DFT results

PdCu2Zn (I-4m2); r²SCAN; mean Bader charge on palladium atoms -0.51 e; mean Bader charge on copper atoms 0.07 e; mean Bader charge on zinc atoms 0.38 e